G0W0@ωB97X-D3(BJ)//ωB97X-D3(BJ) gives gaseous W(PF3) (name: (trifluorophosphine)tungsten) (remark: not checked against measurements; a ground state's spin is unsure) a binding energy of occupied level 1 (counted from the highest, with levels of like energy grouped) of 6.6 eV, a binding energy of occupied level 2 (counted from the highest, with levels of like energy grouped) of 7.6 eV, a binding energy of occupied level 3 (counted from the highest, with levels of like energy grouped) of 7.7 eV, a binding energy of occupied level 4 (counted from the highest, with levels of like energy grouped) of 7.9 eV, a binding energy of occupied level 5 (counted from the highest, with levels of like energy grouped) of 8.4 eV and a binding energy of occupied level 6 (counted from the highest, with levels of like energy grouped) of 8.6 eV. G0W0@ωB97X-D3(BJ)//ωB97X-D3(BJ) predicts that gaseous SiMe3F (name: fluorotrimethylsilane) has a binding energy of occupied level 1 (counted from the highest, with levels of like energy grouped) of 11.2 eV, a binding energy of occupied level 2 (counted from the highest, with levels of like energy grouped) of 13.9 eV, a binding energy of occupied level 3 (counted from the highest, with levels of like energy grouped) of 14.0 eV, a binding energy of occupied level 4 (counted from the highest, with levels of like energy grouped) of 14.6 eV, a binding energy of occupied level 5 (counted from the highest, with levels of like energy grouped) of 15.1 eV and a binding energy of occupied level 6 (counted from the highest, with levels of like energy grouped) of 15.5 eV.